Simulation summary

1. monoclinic HfO2 in P21/c, C on O's site next to Mg on Hf's site: HSE06 metastable transition level above valence band (+3/+2) 1.45 eV, metastable transition level below conduction band (+3/+2) 4.24 eV, metastable transition level above valence band (0/-1) 3.74 eV, metastable transition level below conduction band (0/-1) 1.95 eV, metastable transition level above valence band (-1/-2) 3.69 eV, metastable transition level below conduction band (-1/-2) 1.99 eV